At the DFT (PBEsol) level, the (010) face of CdO6Sr2Te [C2/m, No. 12] (t_film = 8.6 Å) shows an E_vac − E_VBM of 6.14 eV.